Simulation summary

compound, space group, system, functional, remark, result
K2ZnSi2O6, "C2221, orthorhombic", -, LDA+U, -, calculated largest eigenvalue gap in the neighborhood of the Fermi level 4.215 eV; calculated gap between the highest occupied and lowest unoccupied levels 4.215 eV
NpPd3(0001), "P63/mmc, hexagonal", film 7.1 angstroms in thickness, LDA, -, workfunction 4.28 eV
ThCr2Si2-type SrCo2Si2, "I4/mmm, tetragonal", "neutral silicon vacancy, 25-atom cell, μi = μi(pure element)", r2SCAN, -, ΔEf 3.38 eV
ScIn2Al2N5, "Imm2, orthorhombic", "cadmium on the aluminum site, 1/10 substitution", r2SCAN, -, net spin magnetic moment per cell 1 μB; maximum atom-resolved spin moment 0.471 μB
AgCd2GaTe4, "Pm, monoclinic", -, PET-MAD-S 1.6 (machine-learned potential), -, polycrystalline shear modulus in the Voigt-Reuss-Hill approximation 11.11 GPa; Hill-averaged Young's modulus 30.47 GPa; ν (Hill average) 0.371; polycrystalline longitudinal elastic wave velocity vl 3.086 km/s; transverse acoustic velocity vT in polycrystalline form 1.398 km/s; θD^el 145.8 K
SrNi4Cu8, "C2/m, monoclinic", -, HSE12s, -, average DOS within approximately ±0.4 eV of the Fermi level 0.281 states/eV per atom
Ni4BC, "I422, tetragonal", -, r2SCAN, -, average DOS within approximately ±0.4 eV of the Fermi level 0.552 states/eV per atom; mixing energy relative to Ni2B and Ni2C in the I4/mcm structure 7.991 meV per atom
V3Rh2(101), "I4/mmm, tetragonal", film 8.6 angstroms in thickness, HISS, doubtful: it includes the strain energy of another functional's geometry, specific surface energy 2.80 J m-2